DFT results

Compound, Space group, Case, Functional, Remark, Result, expt.
MnPd10, C2/m, -, AM05, doubtful: it includes the strain energy of another functional's geometry, formation energy -0.1 eV per atom, -
Sr3Ga3Ge2TaO14, P321, -, HISS, -, calculated largest energy gap near the Fermi level 6.379 eV; calculated occupied-unoccupied gap 6.379 eV, -
In6GaBi2, C2/m, "(100) surface, 9.2 Å film", r²SCAN, -, density of electronic states g(E) within roughly 0.2 eV on either side of the Fermi level 0.481 states/eV per atom, -
Zr3Ti2TaN6, C2/m, "(010) surface, 14.0 Å film", r²SCAN+SOC, -, vacuum work function 2.8 eV, -
intermetallic CaAuAl2, Cmcm, -, r²SCAN, -, atomic volume 20 A^3/atom, -
intermetallic AgAl5, P3m1, -, LDA, -, density of electronic states g(E) within roughly 0.4 eV on either side of the Fermi level 0.372 states/eV per atom, -
SrGa2B2O7, Cmcm, "N incorporated on the O sublattice (site 4 of 4), 7.14% N", WC, -, calculated largest energy gap near the Fermi level 2.692 eV; calculated occupied-unoccupied gap 0.396 eV, -
chromium silver sulfide Cr2AgS4, I41/amd, "Zn incorporated on the Ag sublattice, 1 in 4", SevenNet-l3i5 (machine-learned potential), -, substitution energy -1.6 eV, -
alpha-arsenic tritelluride, C2/m, -, r²SCAN+rVV10, -, lattice parameter along the a axis 14.64 Å; lattice constant b 4.020 Å; cell length c 9.999 Å, "a = 14.4 Å (300 K, on the paper's own axes)"
intermetallic ZrTi3Mn2, P4/mmm, -, HISS, -, density of electronic states g(E) within roughly 0.4 eV on either side of the Fermi level 0.545 states/eV per atom, -
zirconium(IV) sulfide, P63mc, "Se incorporated on the S sublattice (site 1 of 2), 1 in 16", HSE06+D3(BJ), -, substitution energy 0.5 eV, -
Sr2CaI6, -, "neutral Sr vacancy in a sheet, 45-atom cell", r²SCAN, -, conduction band minimum below the vacuum level 6.5 eV, -